Computed values

r2SCAN+U+rVV10 predicts that Bi₂NiO₅ (Cc, no. 9) has a formation energy of -1.1 eV/atom.

r2SCAN+U+rVV10 gives Co₂Sb₂O₅ (P1̄, no. 2) a formation energy of -1.3 eV/atom.

r2SCAN meta-GGA gives LiBSe₂O₈ (P4̄, no. 81) a density of 3.22 g/cm³, an energy above competing phases of 50 meV/atom and a cohesive energy of 4.17 eV/atom.

r2SCAN+D4 gives Nb₂VS₉ (P2₁/m, no. 11) a formation energy of -0.9 eV/atom.

r2SCAN meta-GGA predicts that Nb₄Fe₅Ge₃ (C2/m, no. 12) has a formation energy of -0.3 eV/atom.

r2SCAN+U gives TlFeO(CO₃) (P2₁/c, no. 14) a largest atomic moment of 3.74 μB, a magnetisation of 0.00 T and a lead of parallel spins over the best other order of -234 meV per magnetic atom.

G₀W₀@HSE06 with spin-orbit coupling gives CaAuSb (P6₃mc, no. 186) an inversion energy by G0W0 (negative if inverted) of -0.61 eV, a margin of the class by G0W0 of 0.61 eV and a lasting inversion energy by G0W0 of -0.61 eV.

r2SCAN meta-GGA predicts that Na₂NiH₆ (Fm3̄m, no. 225) has a shear modulus of 19 GPa and a Young's modulus of 47 GPa.

r2SCAN meta-GGA gives BaMo₂O₆ (C2/m, no. 12) a density of 5.71 g/cm³, an energy above competing phases of 84 meV/atom, a cohesive energy of 5.83 eV/atom and a states at Fermi level of 0.24 per eV per atom.

r2SCAN meta-GGA gives Ta₃Mo₃ReOs (Ia3̄, no. 206) a bulk modulus of 280 GPa.

r2SCAN meta-GGA gives Fe₂PdAl₃ (Pmmm, no. 47) a density of 6.33 g/cm³, a cohesive energy of 4.46 eV/atom and a states at Fermi level of 0.308 per eV per atom.

r2SCAN meta-GGA gives Ti₂MoFe₆ (P6₃/mmc, no. 194) a bulk modulus of 157 GPa.

r2SCAN meta-GGA predicts that Mn₂Au₃Si (Cmcm, no. 63) has a volume of 16 Å³/atom.

r2SCAN with spin-orbit coupling, self-consistent predicts that WFe₃Pd₄ (I4/mmm, no. 139) has a self-consistent anisotropy constant K in r2SCAN of -1.09 MJ/m³ and a self-consistent anisotropy energy per magnetic atom in r2SCAN of -0.254 meV.

r2SCAN+rVV10 predicts that RhAs₄ (P2₁/m, no. 11) has a density of 6.88 g/cm³, an energy above competing phases of 67 meV/atom, a cohesive energy of 3.94 eV/atom and a states at Fermi level of 0.09 per eV per atom.

r2SCAN+rVV10 predicts that BiB₂Se₆ (P1̄, no. 2) has a volume of 28 Å³/atom.